Simulation summary

| compound | system | method | remark | result |
|---|---|---|---|---|
| the gas-phase reaction Al(N(CH3)2)(C2H5)2 → AlH(N(CH3)2)(C2H5) + C2H4 | - | transition-state theory on CCSD(T)//PBE0-D3(BJ) with Lindemann falloff | the same calculation in ωB97M-V missed its lab check on main-group rates | log10(k_uni/s⁻¹) at 300 °C, 100 Pa N₂ buffer gas -2.4 |
| the gas-phase dissociative electron attachment e⁻ + Se(NEtMe)(OH) → Se(NEtMe)⁻ + OH | - | PBE0-D3(BJ)//ωB97X-D3(BJ) | not checked against measurements | thermochemical reaction threshold ΔE(0 K) 1.13 eV |
| Si(100)-(2×1) passivated with one H per dimer atom (two per dimer) | etch step H2O2(g) → H2O (near the surface, with no covalent bond to it) + O (on a further Si and a further Si), with the surface's Si-Si parted (the first reaction of H2O2 near the Si-Ge back bond of (*Ge)2(*GeH)SiH; Ge in place of three of the site's Si neighbours), 1.18 nm² supercell | r²SCAN+rVV10 | not checked against measurements | ΔE_ads before reaction (negative if bound) -0.30 eV; reaction energy relative to the separated reactants -4.93 eV |
| gaseous ZnI2 | name: zinc diiodide | ωB97X-D3(BJ) | - | harmonic wavenumber of normal mode 1 of 4 in order of increasing frequency 67 cm⁻¹; harmonic wavenumber of normal mode 2 of 4 in order of increasing frequency 68 cm⁻¹; harmonic wavenumber of normal mode 3 of 4 in order of increasing frequency 165 cm⁻¹; harmonic wavenumber of normal mode 4 of 4 in order of increasing frequency 361 cm⁻¹ |